Simulation summary

MnP-type palladium monosilicide, dilute Mn solute; r2SCAN; solution energy of Mn on the Pd site -0.45 eV; ΔH_sol(Mn on Pd site) at saturation 0.26 eV; volume change per Mn atom substituting for Pd -4.1 Å^3; Mn–vacancy binding energy for Mn on the Pd site -0.22 eV